{"formula": "MoF₃", "sg": "R-3c, no. 167", "xc": "PBEsol", "remark": "not the ground state", "highest spin moment of any atom [Bohr magnetons]": 1.953, "measured": "ordered moment = 3 μB (rhombohedral VF3 type, for Mo, approximate, neutron diffraction)"}
{"formula": "TiVO3", "sg": "R3c", "xc": "vdW-DF-cx", "remark": "not the ground state", "highest spin moment of any atom [Bohr magnetons]": 2.022}
{"formula": "VGaF6", "sg": "R-3", "xc": "SCAN+rVV10", "highest spin moment of any atom [Bohr magnetons]": 1.853}
{"formula": "TiMnRhSn", "sg": "F-43m, no. 216", "case": "on the lattice of TiMnCoSn", "xc": "r2SCAN+rVV10", "highest spin moment of any atom [Bohr magnetons]": 0.000}
{"formula": "AgMn2InTe4", "sg": "I-42m", "case": "+1.5% biaxial strain in the (001) plane, other dimensions held", "xc": "r2SCAN", "highest spin moment of any atom [Bohr magnetons]": 4.494, "strain energy per atom [meV/atom]": 3.861, "average in-plane stress (tensile positive) [GPa]": 1.228}
{"formula": "RuSF", "sg": "P3m1", "xc": "HSE06", "highest spin moment of any atom [Bohr magnetons]": 0.626}
{"formula": "Mn2OsC6As6", "sg": "P-31m", "xc": "HISS", "highest spin moment of any atom [Bohr magnetons]": 4.610}
{"formula": "Ni2NbPO7", "sg": "Cm", "xc": "r2SCAN", "remark": "not the ground state", "highest spin moment of any atom [Bohr magnetons]": 1.702}